Within DFT-HSE06, the Ca_Ga–Ge_Ga center in β-Ga2O3 (charge +1, spin 1/2, on the Ga site with 4 O at a mean 1.84 Å and the Ga site with 6 O at a mean 2.00 Å, about C1 symmetry, nucleus: Ge with 4 O at 1.73 to 1.77 Å, part of the defect, 4.85 Å from the atom with the most spin) (remark: the isotropic part lacks core polarization) is found to have a principal HFCC A(⁷³Ge), smallest in magnitude of 0.05 MHz, an intermediate-magnitude principal value of the ⁷³Ge hyperfine tensor of 0.12 MHz and a ⁷³Ge principal hyperfine coupling constant (largest in magnitude) of 0.13 MHz.
Within DFT-HSE06, the Ge_Y–Ge_Y center in cubic Y2O3 (space group Ia-3) (charge -1, spin 1/2, on the Y site with 6 O at a mean 2.28 Å and the Y site with 6 O at a mean 2.28 Å, about C1 symmetry, nucleus: Ge with 3 O at 1.78 to 1.87 Å, part of the defect and with the most spin) (remark: this charge is never the stable one; the isotropic part lacks core polarization) is found to have a principal HFCC A(⁷³Ge), smallest in magnitude of -770 MHz, an intermediate-magnitude principal value of the ⁷³Ge hyperfine tensor of -771 MHz and a ⁷³Ge principal hyperfine coupling constant (largest in magnitude) of -827 MHz.